Simulation summary

Compound	Symmetry	Method	Density of states within about 0.4 eV of the Fermi level [states/eV per atom]
Ti₄VAl₂C₃ (titanium vanadium aluminum carbide)	R3̄m	DFT (PBEsol)	0.372